Calculated properties

formula	space group	system	functional	remark	surface energy [J/m²]	lab value
PdTe2	P-3m1	(10-10) surface, 14.0 Å film	DFT-PBE	doubtful: it includes the strain energy of another functional's geometry	0.34	-
Nb2W3	Fmmm	(010) surface, 6.8 Å film	PET-MAD-S 1.6 (machine-learned potential)	-	2.99	-
CdSnTe3	R3m	(11-20) surface, 6.6 Å film	DFT-r2SCAN	doubtful: it includes the strain energy of another functional's geometry	0.25	-
A-lanthana(101̄1) surface	-	8.9 Å film	DFT-PBEsol	-	1.15	-
IrCuAl4	I422	(100) surface, 6.1 Å film	DFT-PBE	-	1.48	-
Hf3Zr2C5	Immm	(010) surface, 9.3 Å film	SevenNet-l3i5 (machine-learned potential)	-	1.82	-
yttrium orthoaluminate(112̄0) surface	No. 167	8.0 Å film	MACE-MPA-0 (machine-learned potential)	-	1.17	-
hexagonal close-packed palladium(0001) surface	-	11.4 Å film	DFT-PBE	-	1.24	Pd (fcc, Fm-3m): mean surface energy = 2.1 J/m²
KF	Fm-3m	(001) surface, 5.3 Å film	SevenNet-l3i5 (machine-learned potential)	-	0.19	-
nickel monoaluminide(101̄0) surface	No. 166	4.7 Å film	DFT-r2SCAN	doubtful: it includes the strain energy of another functional's geometry	1.54	-
HfWC(112̄0) surface	No. 156	4.6 Å film	PW91	doubtful: it includes the strain energy of another functional's geometry	2.97	-
NiAs-type nickel(II) telluride(101̄0) surface	-	13.8 Å film	PET-OMat-S (machine-learned potential)	-	0.45	-
Si₂CGe(112̄0) surface	No. 156	6.8 Å film	MACE-MPA-0 (machine-learned potential)	-	0.71	-
Cs₃OCl(010) surface	No. 62	4.5 Å film	DFT (LDA)	doubtful: it includes the strain energy of another functional's geometry	0.22	-
rock-salt RbBr	Fm-3m	(110) surface, 7.4 Å film	r2SCAN+D4	doubtful: it includes the strain energy of another functional's geometry	0.26	-
WMoGeSi3	Amm2	(010) surface, 4.6 Å film	DFT-r2SCAN	-	2.10	-